Simulation summary

## rhombohedral CaMgPH (space group R-3m), +1% biaxial strain in the (11-20) plane
GGA-PBEsol results
lowest optical phonon frequency at Γ (imaginary shown as negative): 122.0 cm⁻¹

## tetragonal Ti3Mo2Rh (space group P4/mmm)
PET-OMAD-S (machine-learned potential) results
lowest optical phonon frequency at Γ (imaginary shown as negative): 79.38 cm⁻¹

## tetragonal MgBeGe2P4 (space group I-4), on the lattice of MgBeSi2P4
GGA-PBEsol results
lowest optical phonon frequency at Γ (imaginary shown as negative): 97.10 cm⁻¹

## trigonal Hf3MoC2Si2 (space group P3m1)
PET-OMat-S (machine-learned potential) results
lowest optical phonon frequency at Γ (imaginary shown as negative): 70.32 cm⁻¹

## Pb4MgS4Se (space group R-3m)
GGA-PBEsol results
lowest optical phonon frequency at Γ (imaginary shown as negative): 34.95 cm⁻¹

## monoclinic ordered Ba0.5Ca0.5CuAs0.5P0.5 (space group C2/m)
MACE-MPA-0 (machine-learned potential) results
lowest optical phonon frequency at Γ (imaginary shown as negative): 74.28 cm⁻¹

## Ba2AuCu (space group R3m), +2.4% uniaxial strain along [1-100]
r²SCAN results
lowest optical phonon frequency at Γ (imaginary shown as negative): 43.75 cm⁻¹

## Na5H4Cl (space group Immm)
SOGGA results
lowest optical phonon frequency at Γ (imaginary shown as negative): -36.71 cm⁻¹
mean electronic dielectric constant ε_∞: 3.120
directionally averaged long-wavelength refractive index: 1.766